{"compound": "KNaTeBr2Cl4", "space_group": "C2", "method": "rMS-RPBEl", "alloy formation enthalpy from the P312 parent compounds KNaTeBr₆ and KNaTeCl₆ [meV atom⁻¹]": 0.657}